Calculated properties

Calculations on Sc4Ga5Si3 [Cm] with r²SCAN yield a mean separation ⟨d⟩ between silicon and its 8 closest neighbors of 2.814 Å and a mean separation ⟨d⟩ between gallium and its 8 closest neighbors of 2.810 Å.
Calculations on GeLi3Rh6Si2 [Immm] with r²SCAN yield a mean separation ⟨d⟩ between silicon and its 8 closest neighbors of 2.492 Å.
With r²SCAN, we obtain for Ga7Sc4Si [Cm] a mean separation ⟨d⟩ between silicon and its 8 closest neighbors of 2.861 Å and a mean separation ⟨d⟩ between gallium and its 8 closest neighbors of 2.845 Å.